When the Ti-P pair (Ti_Hf–P_Si) in tetragonal HfSiO4 (I41/amd, tetragonal) (charge -3, spin 1, about C1 symmetry, nucleus: Ti with 7 O at 2.10 to 2.44 Å, part of the defect and with the most spin) is calculated with PBEsol on HSE06 geometries (remark: transition-metal guests' couplings missed their lab check; the orbital term is left out, and may be large), the ⁴⁷Ti anisotropic hyperfine coupling b (A∥ = a + 2b) is -4.93 MHz.

We ran DD-PBE0 on HSE06 geometries on the Ti-Ga pair (Ti_Mg–Ga_Mg) in MgO (charge 0, spin 1/2, about C2v symmetry, nucleus: Ti with 6 O at 2.05 to 2.34 Å, part of the defect and with the most spin) (remark: transition-metal guests' couplings missed their lab check; this charge is never the stable one; the orbital term is left out, and may be large) and found that its ⁴⁷Ti anisotropic hyperfine coupling b (A∥ = a + 2b) is 15.6 MHz.